{"formula": "rhombohedral Y2Zn15Ga2", "sg": "R-3m", "xc": "r2SCAN", "fraction of the positive contribution to thermal expansion canceled by modes with negative Grüneisen parameters at 300 K (r2SCAN) [%]": 0.00, "fully quasi-harmonic mean linear thermal expansivity at T = 300 K computed with r2SCAN [ppm/°C]": 20.8, "Eα² at 300 K (Young's modulus E, mean linear CTE α from r2SCAN) [J/(m³ K²)]": 51.6}
{"formula": "β-Ca2SiO4", "sg": "P21/c", "xc": "r2SCAN", "fraction of the positive contribution to thermal expansion canceled by modes with negative Grüneisen parameters at 300 K (r2SCAN) [%]": 0.00, "fully quasi-harmonic mean linear thermal expansivity at T = 300 K computed with r2SCAN [ppm/°C]": 13.0, "Eα² at 300 K (Young's modulus E, mean linear CTE α from r2SCAN) [J/(m³ K²)]": 21.3, "experiment": "linear thermal expansion coefficient = 14.4 10⁻⁶/K (β, mean)"}
{"formula": "cubic Cr4SnSe8", "sg": "F-43m", "xc": "r2SCAN", "fraction of the positive contribution to thermal expansion canceled by modes with negative Grüneisen parameters at 300 K (r2SCAN) [%]": 0.00, "fully quasi-harmonic mean linear thermal expansivity at T = 300 K computed with r2SCAN [ppm/°C]": 10.6}
{"formula": "Ruddlesden–Popper Ba3Zr2O7", "xc": "r2SCAN", "fraction of the positive contribution to thermal expansion canceled by modes with negative Grüneisen parameters at 300 K (r2SCAN) [%]": 0.00, "fully quasi-harmonic mean linear thermal expansivity at T = 300 K computed with r2SCAN [ppm/°C]": 9.2, "maximum directional CTE α_max (r2SCAN, 300 K) [ppm/°C]": 10.5, "r²SCAN coefficient of thermal expansion along the direction of lowest expansion at 300 K [ppm/°C]": 7.7, "minimum axial CTE at 300 K (r2SCAN) [ppm/°C]": 7.7, "spread in linear thermal expansivity among the three axes at 300 K calculated with r2SCAN [ppm/°C]": 2.8}
{"formula": "cubic Fe5Co24", "sg": "I-43m", "xc": "r2SCAN", "fraction of the positive contribution to thermal expansion canceled by modes with negative Grüneisen parameters at 300 K (r2SCAN) [%]": 0.00, "fully quasi-harmonic mean linear thermal expansivity at T = 300 K computed with r2SCAN [ppm/°C]": 12.5}
{"formula": "rhombohedral TaNi4Al3", "sg": "R-3m", "xc": "r2SCAN", "fraction of the positive contribution to thermal expansion canceled by modes with negative Grüneisen parameters at 300 K (r2SCAN) [%]": 0.00, "fully quasi-harmonic mean linear thermal expansivity at T = 300 K computed with r2SCAN [ppm/°C]": 11.2}
{"formula": "tetragonal ordered Cd0.75Zn0.25S", "sg": "I-42m", "xc": "r2SCAN", "fraction of the positive contribution to thermal expansion canceled by modes with negative Grüneisen parameters at 300 K (r2SCAN) [%]": 30, "fully quasi-harmonic mean linear thermal expansivity at T = 300 K computed with r2SCAN [ppm/°C]": 5.5, "mean linear CTE mismatch with 17 × 10⁻⁶/K at 300 K (r2SCAN) [ppm/°C]": 11.62}
{"formula": "Ta6Cu8Be15", "sg": "Fm-3m", "xc": "r2SCAN", "fraction of the positive contribution to thermal expansion canceled by modes with negative Grüneisen parameters at 300 K (r2SCAN) [%]": 0.00, "fully quasi-harmonic mean linear thermal expansivity at T = 300 K computed with r2SCAN [ppm/°C]": 9.3, "estimated high-T (∂P/∂T)_V from r2SCAN [MPa/K]": 5.86}
{"formula": "cubic BaInO3", "sg": "Pm-3m", "xc": "r2SCAN", "fraction of the positive contribution to thermal expansion canceled by modes with negative Grüneisen parameters at 300 K (r2SCAN) [%]": 0.00, "fully quasi-harmonic mean linear thermal expansivity at T = 300 K computed with r2SCAN [ppm/°C]": 19.6}
{"formula": "Ag2GeS3", "sg": "P21/c", "xc": "r2SCAN", "fraction of the positive contribution to thermal expansion canceled by modes with negative Grüneisen parameters at 300 K (r2SCAN) [%]": 0.00, "maximum directional CTE α_max (r2SCAN, 300 K) [ppm/°C]": 44.8, "r²SCAN coefficient of thermal expansion along the direction of lowest expansion at 300 K [ppm/°C]": 3.3, "minimum axial CTE at 300 K (r2SCAN) [ppm/°C]": 3.3}
{"formula": "orthorhombic ScPdZn", "sg": "Cmcm", "xc": "r2SCAN", "fraction of the positive contribution to thermal expansion canceled by modes with negative Grüneisen parameters at 300 K (r2SCAN) [%]": 1, "fully quasi-harmonic mean linear thermal expansivity at T = 300 K computed with r2SCAN [ppm/°C]": 12.7, "mean linear CTE mismatch with 21 × 10⁻⁶/K at 300 K (r2SCAN) [ppm/°C]": 9.1}
{"formula": "B2 YAl", "xc": "r2SCAN", "fraction of the positive contribution to thermal expansion canceled by modes with negative Grüneisen parameters at 300 K (r2SCAN) [%]": 0.00, "fully quasi-harmonic mean linear thermal expansivity at T = 300 K computed with r2SCAN [ppm/°C]": 13.3}